Simulation summary

We ran DFT (PBEsol) on Al3 C2 N1 Ti6 (No. 182) and found that its formation energy is -0.96 eV per atom.

We ran HSE06 hybrid DFT on indium gallium aluminum arsenide (In3GaAl2As6) (No. 8) and found that its formation energy is -0.46 eV per atom.

We ran PBEsol+D3(BJ) on lanthanum lutetium oxide (La3LuO6) (No. 8) (remark: doubtful: it includes the strain energy of another functional's geometry) and found that its formation energy is -3.62 eV per atom.

We ran r2SCAN+D3(BJ)-ATM on 6H-Ba4Ta2O9 (No. 176) and found that its formation energy is -3.26 eV per atom.

When La3Cu (P4/mmm) is calculated with SevenNet-l3i5 (machine-learned potential) (remark: doubtful: it relaxed to a cell whose proportions differ from the given one's by over 8%), the formation energy is -0.09 eV per atom.

When a sheet of BaBi2O4 (R-3m) (1 layer) is calculated with DFT (PBEsol) (remark: doubtful: it includes the strain energy of another functional's geometry), the formation energy is -1.61 eV per atom.

When Mo1 S6 Te4 W4 (No. 8) is calculated with HSE06+D3(BJ) (remark: doubtful: it includes the strain energy of another functional's geometry), the formation energy is -0.63 eV per atom.

We ran TM on manganese copper cobalt selenide (Mn2CuCoSe4) (No. 111) (remark: doubtful: it includes the strain energy of another functional's geometry) and found that its formation energy is -0.29 eV per atom.

We ran SevenNet-0 (machine-learned potential) on Ge1 Hf2 Si3 Ta6 (No. 5) and found that its formation energy is -0.57 eV per atom.

When TiV3In2 (Amm2) is calculated with HSE06 hybrid DFT, the formation energy is -0.01 eV per atom.

We ran MS-PBEl on a freestanding sheet of Ge1 In1 S3 (No. 12) (1-layer) (remark: doubtful: it includes the strain energy of another functional's geometry) and found that its formation energy is -0.33 eV per atom.

When Mg3 O5 Se1 Zn3 (No. 155) is calculated with MACE-MPA-0+D3(BJ) (machine-learned potential), the formation energy is -1.82 eV per atom.

We ran DFT (PBEsol) on silver bismuth oxide (Ag2BiO3) (No. 34) and found that its formation energy is -0.57 eV per atom.

When titanium tantalum nickel silicide (TiTaNi2Si4) (No. 25) is calculated with optB86b-vdW, the formation energy is -0.39 eV per atom.

We ran HSE06 hybrid DFT on the Nb-Ga-Sn compound Nb5GaSn2 (No. 15) (remark: doubtful: it includes the strain energy of another functional's geometry) and found that its formation energy is -0.35 eV per atom.

We ran DFT (PBEsol) on Li5Cu (Amm2) and found that its formation energy is 0.04 eV per atom.

When zirconium platinum silicide (Zr2Pt3Si4) (No. 64) is calculated with HSE06 hybrid DFT (remark: doubtful: it includes the strain energy of another functional's geometry), the formation energy is -1.00 eV per atom.

When hafnium tantalum aluminum carbide (Hf2Ta2AlC3) (No. 194) is calculated with r2SCAN+SOC, the formation energy is -0.89 eV per atom.

When Zr5NO2 (C2/c) is calculated with DFT (PBEsol), the formation energy is -1.90 eV per atom.

We ran DFT (PBEsol) on Sc5Rh6Ga (Immm) and found that its formation energy is -0.98 eV per atom.

When tantalum molybdenum carbide (Ta4Mo2C5) (No. 5) is calculated with r2SCAN meta-GGA, the formation energy is -0.53 eV per atom.

We ran r2SCAN+rVV10 on Br1 Cd1 F2 Tl1 (No. 99) and found that its formation energy is -1.88 eV per atom.

When the Pd-In compound Pd7In3 (No. 12) is calculated with DFT-LDA (remark: doubtful: it includes the strain energy of another functional's geometry), the formation energy is -0.50 eV per atom.

When titanium germanide (Ti2Ge) (No. 139) is calculated with DFT (PBEsol), the formation energy is -0.66 eV per atom.